Simulation summary

As1 Ga1 P1 Tl1 [Pmm2] ((001)-plane biaxial strain: +1.5%) was studied in PBEsol, where its lowest optical phonon at the zone centre (negative if imaginary) equals 49.57 cm⁻¹.
Within PBEsol, CaCdF4 [Cmmm] is found to have a lowest optical phonon at the zone centre (negative if imaginary) of 30.44 cm⁻¹.
Within vdW-DF-cx, H1 P1 Pb2 [P3m1] is found to have a lowest optical phonon at the zone centre (negative if imaginary) of 41.21 cm⁻¹.
MgZnSe2 [P3m1] (+1.6% biaxial strain in the (0001) plane) was studied in PBEsol+D3(BJ), where its lowest optical phonon at the zone centre (negative if imaginary) equals 47.49 cm⁻¹.